Computed values

| crystal | symmetry | theory | mean atomic volume [Å³/atom] |
|---|---|---|---|
| SrPt$_2$In | No. 166 | r2SCAN | 24 |
| Ba$_6$Bi$_2$Te$_3$O$_{18}$ | No. 71 | r2SCAN | 16 |